Computed values

Al2Ga2N3As (Cm) by r2SCAN+SOC -> DOS near E_F (about ±0.4 eV) 0.036 states/eV per atom, mixing energy relative to Ga4N3As and Al4N3As in the Cm structure -29.50 meV/atom
Zr8LiPdAg2 (I4/mmm) by HSE -> DOS near E_F (about ±0.4 eV) 0.482 states/eV per atom
Sc4Ir (P-1) by r²SCAN -> DOS near E_F (about ±0.4 eV) 1.013 states/eV per atom, highest Γ-point phonon frequency of the simulation cell 256.5 cm⁻¹
TaW2MoSi8 (No. 65) by HSE -> DOS near E_F (about ±0.4 eV) 0.165 states/eV per atom